Task: estimate the HSE result for TiZrTe₄ (P2/m).
Answer: density of states within about 0.4 eV of the Fermi level 0.255 states/eV per atom

Task: estimate the GGA-PBEsol result for the point defect Bi_Nb (site 1 of 2) in Nb₃TaN₄ (Imm2) (8.33% Bi).
Answer: density of states within about 0.4 eV of the Fermi level 0.157 states/eV per atom

Q: What does r²SCAN give for Ni₄Pt₃PdFe₆ (P1)?
A: The density of states within about 0.4 eV of the Fermi level is 0.722 states/eV per atom, the spin polarisation near the Fermi level is -62.65 %, the largest spin moment on one atom is 3.168 μB and the energy of mixing from Fe3Pt2Ni2 and Fe3Pd2Ni2 in the C2/m structure is -1.58 meV/atom.

Q: What does HISS give for Co₇Rh₅ (P3m1) (remark: doubtful: the run may have ended in a false, metastable or unconverged electronic or spin state)?
A: The density of states within about 0.4 eV of the Fermi level is 0.429 states/eV per atom and the spin polarisation near the Fermi level is -30.07 %.

Q: What does r²SCAN give for the point defect K_Mo (site 2 of 2) in δ-molybdenum mononitride (P6₃mc) (1 in 16) (remark: doubtful: the cells may differ in a second way, such as a distortion that only some of them made, so their differences needn't come from the stated change)?
A: The density of states within about 0.4 eV of the Fermi level is 0.360 states/eV per atom.

Q: What does LDA give for a neutral Co vacancy in Hf2CoNiSi2 (R3m) (24-atom cell)?
A: The density of states within about 0.4 eV of the Fermi level is 0.796 states/eV per atom, the net spin moment of the cell is 0.001 μB and the largest spin moment on one atom is 0.000 μB.

Task: estimate the vdW-DF result for the point defect V_Ag⁰ (site 2 of 5) in Sn₂CuAg₅ (Fmm2) (32-atom cell).
Answer: density of states within about 0.4 eV of the Fermi level 0.285 states/eV per atom

Q: What does LDA give for Ge substituting for Ga in Ti3Ga (Pm-3n) (1 in 8)?
A: The density of states within about 0.4 eV of the Fermi level is 1.342 states/eV per atom.

Q: What does GGA-PBEsol give for the point defect B_P⁰ in Co₂LaBP (I4mm) (25-atom cell)?
A: The density of states within about 0.4 eV of the Fermi level is 0.609 states/eV per atom.

Q: What does mBEEF give for the point defect V_Al⁰ in Al₂Ga₈Zn (P4/mmm) (33-atom cell)?
A: The density of states within about 0.4 eV of the Fermi level is 0.375 states/eV per atom.

Q: What does HSE give for N substituting for O (next to 2 Mg and 2 V) in MgV2O4 (Imma) (1 in 16)?
A: The density of states within about 0.4 eV of the Fermi level is 0.000 states/eV per atom, the net spin moment of the cell is 15 μB and the largest spin moment on one atom is 1.691 μB.

Task: estimate the r²SCAN result for Al₃ZnBa (I4mm).
Answer: density of states within about 0.4 eV of the Fermi level 0.340 states/eV per atom

Q: What does MN15-L give for the point defect Hf_Mo in RhMo₂Ti₂ (I4/mmm) (1 in 10)?
A: The density of states within about 0.4 eV of the Fermi level is 0.555 states/eV per atom.

Task: estimate the HSE result for the point defect Moᵢ⁰ in SnMo₂Se₆ (Cm) (27-atom cell) (remark: doubtful: the average over energy may be far from the value at the Fermi level itself, and can even change the other way).
Answer: density of states within about 0.4 eV of the Fermi level 0.123 states/eV per atom

Q: What does HSEsol give for Cu₆Mg₆Ca (C2/m)?
A: The density of states within about 0.4 eV of the Fermi level is 0.338 states/eV per atom.

Q: What does rev-vdW-DF2 give for the point defect V_Te⁰ (site 2 of 2) in WNbSe₃Te (P3m1) (48-atom cell) (remark: doubtful: the cells may differ in a second way, such as a distortion that only some of them made, so their differences needn't come from the stated change)?
A: The density of states within about 0.4 eV of the Fermi level is 0.441 states/eV per atom.

Task: estimate the r²SCAN result for YbRh2Si2 (I4/mmm) (remark: doubtful).
Answer: density of states within about 0.4 eV of the Fermi level 2.165 states/eV per atom

Task: estimate the HSEsol result for Au substituting for Rh in V6RhGa (Pm-3) (1 in 4).
Answer: density of states within about 0.4 eV of the Fermi level 0.721 states/eV per atom

Q: What does GFN1-xTB (tight binding) give for a two-dimensional (2D) nanosheet of Mo₃TaS₄Se₄?
A: The density of states within about 0.4 eV of the Fermi level is 0.587 states/eV per atom.

Task: estimate the LDA result for Sn₃GaTi₂ (Pm).
Answer: density of states within about 0.4 eV of the Fermi level 0.467 states/eV per atom

Task: estimate the BEEF-vdW result for the point defect Mn_Co in CuCoRhIr (P3m1) (1 in 9).
Answer: density of states within about 0.4 eV of the Fermi level 1.001 states/eV per atom, spin polarisation near the Fermi level 5.17 %, net spin moment of the cell 25.16 μB and largest spin moment on one atom 2.340 μB

Q: What does AM05+U give for F substituting for O (next to 2 Ti) in Sr3ScTi2O9 (P-3m1) (1 in 18)?
A: The density of states within about 0.4 eV of the Fermi level is 0.287 states/eV per atom.

Q: What does r²SCAN give for a neutral W-on-Nb antisite (next to 8 Nb) in Nb5W (Cmmm) (24-atom cell)?
A: The density of states within about 0.4 eV of the Fermi level is 1.127 states/eV per atom.

Q: What does r²SCAN+D3(BJ)-ATM give for the point defect Oᵢ⁰ in NbTi₄ZrN₆ (P3m1) (48-atom cell)?
A: The density of states within about 0.4 eV of the Fermi level is 0.365 states/eV per atom.